Task: estimate the r²SCAN result for Au12Zn3In [P4/mmm].
Answer: electron occupation of the 5d subshell per gold atom 9.8, E_F-referenced center of mass of the occupied Au 5d partial DOS -4.80 eV, electron occupation of the 3d subshell per zinc atom 10, E_F-referenced center of mass of the occupied Zn 3d partial DOS -7.87 eV, electron occupation of the 5s subshell per indium atom 1.4 and E_F-referenced center of mass of the occupied In 5s partial DOS -6.25 eV